* cubic MgRh₂Al (space group Fm-3m), V_Mg⁰, supercell of 32 atoms: LDA electronic density of states near the Fermi level (within about 0.4 eV) 0.433 states/eV per atom
* Y2CrMoCSi2 (space group Cm): HSE06 electronic density of states near the Fermi level (within about 0.4 eV) 0.241 states/eV per atom
* orthorhombic Sr₂Au₃AgAl₄ (space group C222): vdW-DF3-opt2 electronic density of states near the Fermi level (within about 0.4 eV) 0.479 states/eV per atom
* trigonal AuCuInSn₃ (space group P3m1), V_Au⁰ (next to 1 Au, 1 In and 6 Sn), supercell of 36 atoms: r²SCAN electronic density of states near the Fermi level (within about 0.4 eV) 0.391 states/eV per atom
* ZrIrGa5 (space group P4/mmm), Ge substituting for Ga (12-fold site), 1 in 20: r²SCAN electronic density of states near the Fermi level (within about 0.4 eV) 0.361 states/eV per atom
* tetragonal YTi₂Pd₉ (space group P4/mmm): HISS electronic density of states near the Fermi level (within about 0.4 eV) 0.139 states/eV per atom
* Ba2Pt8As (space group Cm), neutral Ba vacancy, 33-atom cell: SG4 electronic density of states near the Fermi level (within about 0.4 eV) 0.612 states/eV per atom
* cubic LaYRu₄ (space group F-43m), Mn_Ru, 1/16 substitution: HSE06 electronic density of states near the Fermi level (within about 0.4 eV) 0.642 states/eV per atom, near-E_F spin polarization -11.98 %, maximum local spin moment 4.013 μ_B
* orthorhombic CaMg₅Cu₂ (space group Immm): r²SCAN electronic density of states near the Fermi level (within about 0.4 eV) 0.448 states/eV per atom, G_H 20.49 GPa, E_VRH 53.16 GPa, VRH Poisson's ratio 0.297, longitudinal wave speed c_L in a polycrystal 5.056 km s⁻¹, transverse sound velocity v_t of the polycrystalline aggregate 2.715 km s⁻¹
* Pt2Cu3 (space group C2/m), neutral Pt vacancy, 30-atom cell: HSEsol electronic density of states near the Fermi level (within about 0.4 eV) 0.318 states/eV per atom
* orthorhombic MgInBi (space group Pnma): HSE06 electronic density of states near the Fermi level (within about 0.4 eV) 0.193 states/eV per atom
* rhombohedral Ag₃SnSe₃ (space group R-3), Ga_Sn, 1/4 substitution: r²SCAN+SOC (remark: doubtful: the cells may differ in a second way, such as a distortion that only some of them made, so their differences needn't come from the stated change) electronic density of states near the Fermi level (within about 0.4 eV) 0.222 states/eV per atom
* orthorhombic Fe₆B₂Si (space group Immm), Os_Fe (10-fold site), 1/24 substitution: r²SCAN+rVV10 electronic density of states near the Fermi level (within about 0.4 eV) 0.602 states/eV per atom, near-E_F spin polarization -34.48 %, total spin moment per cell 51.59 μ_B, maximum local spin moment 2.596 μ_B
* rhombohedral Hf₂Ti₂VN₅ (space group R-3m): PBEsol electronic density of states near the Fermi level (within about 0.4 eV) 0.474 states/eV per atom, G_H 174.2 GPa, E_VRH 436.2 GPa, elastic constant C11 504.6 GPa, elastic constant C12 164.0 GPa, elastic constant C13 205.4 GPa
* orthorhombic In₂Al₂NAs₃ (space group Amm2), V_Al⁰, supercell of 32 atoms: LDA electronic density of states near the Fermi level (within about 0.4 eV) 0.320 states/eV per atom
* cubic NiSn₂ (space group Fm-3m), Hᵢ⁰, supercell of 24 atoms: r²SCAN electronic density of states near the Fermi level (within about 0.4 eV) 0.347 states/eV per atom
* BaSrMgGa2As4 (space group Cm): WC electronic density of states near the Fermi level (within about 0.4 eV) 0.151 states/eV per atom
* CaMg4Sn3 (space group P4/mmm): SCAN electronic density of states near the Fermi level (within about 0.4 eV) 0.224 states/eV per atom
* tetragonal WMo₈ (space group I4/mmm), W_Mo⁰ (next to 8 Mo), supercell of 27 atoms: optB88-vdW electronic density of states near the Fermi level (within about 0.4 eV) 0.650 states/eV per atom
* SrNiCuZn (space group R3m), Li substituting for Zn, 1 in 8: r²SCAN electronic density of states near the Fermi level (within about 0.4 eV) 0.477 states/eV per atom
* cubic TiRuRhIn (space group F-43m), Ti_In⁰, supercell of 32 atoms: HSE06 electronic density of states near the Fermi level (within about 0.4 eV) 0.294 states/eV per atom
* tetragonal HfIrRhSn (space group I-4m2), Fe_Ir, 20% Fe-doped: PBEsol (remark: doubtful: the average over energy may be far from the value at the Fermi level itself, and can even change the other way) electronic density of states near the Fermi level (within about 0.4 eV) 0.384 states/eV per atom
* Ru2CoAl3 (space group Fmmm): optB86b-vdW (remark: doubtful) electronic density of states near the Fermi level (within about 0.4 eV) 0.678 states/eV per atom
* α-diniobium carbide (space group Pnma), W_Nb (site 2 of 2), 1/16 substitution: HSEsol+SOC electronic density of states near the Fermi level (within about 0.4 eV) 0.226 states/eV per atom
* Fe12PtPd3 (space group Im-3m), neutral Pd-on-Fe antisite, 32-atom cell: r²SCAN electronic density of states near the Fermi level (within about 0.4 eV) 0.840 states/eV per atom, near-E_F spin polarization -71.15 %, total spin moment per cell 71.53 μ_B, maximum local spin moment 3.118 μ_B
* TiSnSe2Te2 (space group P2/m), neutral Se vacancy, 24-atom cell: LDA electronic density of states near the Fermi level (within about 0.4 eV) 0.429 states/eV per atom
* Sc2NiGa (space group P4/mmm), neutral Ni-on-Ga antisite, 32-atom cell: HISS electronic density of states near the Fermi level (within about 0.4 eV) 0.433 states/eV per atom
* La3AlO (space group Pm-3m), neutral Al vacancy, 40-atom cell: PBEsol electronic density of states near the Fermi level (within about 0.4 eV) 0.753 states/eV per atom
* Au5Cu4Ga2 (space group C2/m): HSE06 electronic density of states near the Fermi level (within about 0.4 eV) 0.225 states/eV per atom
* tetragonal ZnNi₂Se₄ (space group I4₁/amd), In_Zn, 1/4 substitution: rev-vdW-DF2 electronic density of states near the Fermi level (within about 0.4 eV) 0.626 states/eV per atom
* monoclinic Hf₃ZrTaS₆Se₄ (space group Cm): HLE17 electronic density of states near the Fermi level (within about 0.4 eV) 0.294 states/eV per atom
* monoclinic NbSn₂PtTe₄Se₄ (space group P2/m): HSE06+D3(BJ) electronic density of states near the Fermi level (within about 0.4 eV) 0.284 states/eV per atom